According to r2SCAN+rVV10, a cluster of 2 nickel atoms on hydroxylated monoclinic HfO2(-111) with 2.3 terminal OH per nm² and 2.3 bridging OH per nm² (lowest heaped or upright form) (remark: the heaped form may be barely stable, or a saddle) has a closest Ni···Ni contact within the cluster of 2.19 Å, a shortest distance to a surface O atom of 1.99 Å, a net Bader charge of the cluster of 0.07 e, a m_s of the cluster (Hirshfeld, net) of 2.1 μ_B and an energy to detach the cluster from the support with its shape held frozen (positive if bound) of 2.02 eV.